When bromine replacing boron in AlB2-type TaB2 (P6/mmm) (1 in 16) is calculated with vdW-DF3-opt1 (remark: doubtful: it includes the strain energy of another functional's geometry), the substitution energy is 8.4 eV.
When the (10-10) surface of Mn2AlO6 (P-31m) (4.1 Å film) is calculated with DFT-r2SCAN, the magnetic moment is 0.6 μB per atom.
When sodium replacing strontium in Sr2PdTeO6 (C2/m) (1 in 6) is calculated with DFT-r2SCAN, the lattice constant a is 10.84 Å, the lattice constant b is 5.385 Å, the lattice constant c is 4.989 Å, the mean distance from the doped site to its 8 nearest neighbours is 2.676 Å and the change in volume per atom is -0.774 %.
When a (010)-oriented surface of PbSnSSe (Cm) (4.2 Å film) is calculated with DFT (LDA), the electron affinity is 4.1 eV.
When a (001)-oriented surface of Au3Sn2Ge2 (C2/m) (6.2 Å film) is calculated with DFT-PBEsol, the computed band gap is 0.0 eV.
We ran DFT-PBEsol on a neutral uranium monovacancy in alpha-UO3 (P-3m1) (36-atom cell) and found that its mean outward shift of the defect site's first shell of neighbours is 0.180 Å and its largest shift of a host atom is 0.328 Å.
When Na2MgIrO4 (P2/m) is calculated with LAK, the density of states within about 0.4 eV of the Fermi level is 0.200 states/eV per atom, the spin polarisation near the Fermi level is -85.19 % and the largest spin moment on one atom is 0.695 μB.
When zirconium replacing tungsten in W3Ru (Pm-3n) (1 in 24) is calculated with HSE03, the density of states within about 0.4 eV of the Fermi level is 0.801 states/eV per atom.
We ran DFT-HSE06 on MgZr2N3 (Pnma) and found that its computed band gap is 0.0 eV.
When a (10-10)-oriented surface of La6AlSb2 (P-62m) (14.7 Å film) is calculated with rMS-RPBEl, the work function is 2.5 eV.
When a (101)-oriented surface of ZrTa2Al4 (I4/mmm) (4.2 Å film) is calculated with mTASK, the work function is 4.3 eV.
We ran DFT-PBEsol on Mn4AlFeCo2C8 (C2) and found that its magnetic moment is 0.0 μB per atom.
We ran DFT-PBEsol on Th2Pd2In (P4/mbm) and found that its elastic constant C33 is 149.4 GPa, its elastic constant C44 is 43.96 GPa, its Poisson's ratio (Hill average) is 0.356, its longitudinal speed of sound in a polycrystal is 3.768 km/s, its transverse speed of sound in a polycrystal is 1.784 km/s and its elastic Debye temperature is 209.4 K.
When YScCu2O4 (P-3m1) is calculated with DFT-r2SCAN, the formation energy is -2.6 eV per atom.
We ran SevenNet-0 (machine-learned potential) on MgCdCuZn3O6 (P3) and found that its volume is 13 Å³ per atom.
We ran DFT-PBEsol on a (100)-oriented surface of TiSiSb (P4/nmm) (10.8 Å film) and found that its work function is 4.3 eV.